| Crystal | Case | Theory | Remark | log10 of the reactive uptake coefficient at 300 °C, excluding site blocking by the layer |
|---|---|---|---|---|
| the reaction Ru(PhEt)(chd)* → Ru(chd)* + PhEt* on Ru(0001) precovered with 7.5 O per nm² | 1.59 nm² cell, PhEt: ethylbenzene, chd: 1,3-cyclohexadiene | harmonic transition-state theory on r2SCAN+rVV10//rev-vdW-DF2 | the same calculation in rev-vdW-DF2 missed its lab check on clean surfaces' barriers; any barrier to entering the layer is left out; may be too fast, as any rise to the separated fragments isn't counted | -3.5 |